Simulation summary

Within HSE06, the (101) facet of GaPd2Y2 (P4/mbm) (11.5-Å-thick slab) is found to have a density of states within about 0.2 eV of the Fermi level of 0.483 states/eV per atom.
Within r2SCAN, Hf2IrPd (Cmcm) is found to have a density of states within about 0.2 eV of the Fermi level of 0.610 states/eV per atom.
Within r2SCAN, the (010) facet of CoGeV (Pnma) (7.3-Å-thick slab) is found to have a density of states within about 0.2 eV of the Fermi level of 0.889 states/eV per atom.
Within HSEsol, the (001) facet of C4OTi5 (Immm) (7.6-Å-thick slab) is found to have a density of states within about 0.2 eV of the Fermi level of 0.162 states/eV per atom.